Simulation summary

According to DFT-HSE06, CsRbCu4Cl4I2 (space group #6) has a V/N of 29.6 Å³/atom.
At the MACE-MPA-0 (machine-learned potential) level, CaScIrPt (space group #38) (remark: doubtful: it relaxed to a cell whose proportions differ from the given one's by over 8%) shows a V/N of 20.1 Å³/atom.
At the r²SCAN+SOC level, Zr4PtIn3 (space group P4/mmm) shows a V/N of 21.0 Å³/atom.
At the rev-vdW-DF2 level, Sn2Ta2S5Se3 (space group #156) (at a pressure of 3 GPa) shows a V/N of 20.8 Å³/atom.
According to GFN1-xTB (tight binding), Ge3Sn8C (space group #156) (remark: doubtful: it relaxed to a cell whose proportions differ from the given one's by over 8%) has a V/N of 27.2 Å³/atom.
According to MACE-MPA-0 (machine-learned potential), Co7Rh (space group #44) has a V/N of 11.4 Å³/atom.
At the AM05 level, CoPd2PtTe6 (space group #148) (at a pressure of 2 GPa) shows a V/N of 21.8 Å³/atom.
At the DFT-HSE06 level, Na4GaCl5 (space group #12) (+1% equibiaxial strain in (001)) shows a V/N of 24.1 Å³/atom.
According to MACE-MPA-0 (machine-learned potential), MnCu2Zn (space group #123) (remark: doubtful: it relaxed to a cell whose proportions differ from the given one's by over 8%) has a V/N of 13.2 Å³/atom.
At the rev-vdW-DF2 level, BiSH (space group #156) shows a V/N of 18.2 Å³/atom.
At the DFT-PBEsol level, WCrMn (space group Imma) shows a V/N of 12.4 Å³/atom.
According to PET-OMAD-S (machine-learned potential), Ag2SnSe3 (space group #36) (-3% equibiaxial strain in (001)) has a V/N of 26.1 Å³/atom.
At the rev-vdW-DF2 level, ordered PtS1.6Se0.4 (space group #164) shows a V/N of 18.6 Å³/atom.
According to DFT-PBEsol, Cs2SnPbSe6 (space group #1) (+2% equibiaxial strain in (001)) has a V/N of 35.6 Å³/atom.
According to PET-OMat-S (machine-learned potential), ZrTi3Co2Ge2 (space group #6) has a V/N of 15.7 Å³/atom.
According to DFT-PBEsol, Sr2SnGeP4 (space group #82) has a V/N of 25.1 Å³/atom.